compound & space group & system & method & remark & ΔE$_{f}$ [eV] \\
\hline
trigonal Ti$_{2}$ZrBa$_{3}$O$_{9}$ & P$\bar{3}$m1 & neutral Ba-site vacancy (site 1 of 2), pure-element reservoirs, 30-atom supercell & DFT-LDA & doubtful: it includes the strain energy of another functional's geometry & 9.5 \\
tetragonal Cd$_{4}$OF$_{6}$ & P4$_{2}$/nmc & neutral Cd-site vacancy, pure-element reservoirs, 44-atom supercell & vdW-DF & doubtful: it includes the strain energy of another functional's geometry & 7.0 \\
tetragonal Rh$_{3}$Ru & I4/mmm & neutral Ru-site vacancy, 32-site supercell, μ_Rh at the Rh-rich limit & PET-OMAD-S (machine-learned potential) & - & 1.8 \\
tetragonal Al$_{4}$Zn$_{3}$Sr$_{2}$Si & P$\bar{4}$m2 & neutral H interstitial, pure-element reservoirs, 30-atom supercell & r²SCAN+D3(BJ)-ATM & - & 0.2 \\
ZrV3C4 & R-3m & neutral V vacancy (site 1 of 2), 32-atom cell, from the pure elements & r²SCAN+SOC & - & 6.0 \\
tetragonal TiCs$_{2}$Br$_{5}$I & I4mm & neutral Ti-site vacancy, pure-element reservoirs, 36-atom supercell & DFT-LDA & doubtful: it includes the strain energy of another functional's geometry & 5.8 \\
tetragonal SnZnCu$_{2}$S$_{4}$ & P$\bar{4}$2c & neutral interstitial Zn, pure-element reservoirs, 32-atom supercell & hybrid DFT (HSE06) & doubtful: it includes the strain energy of another functional's geometry & 1.7 \\
YbMgGe & Pnma & neutral Yb vacancy, 24-atom cell, from the pure elements & MACE-MPA-0 (machine-learned potential) & - & 2.7 \\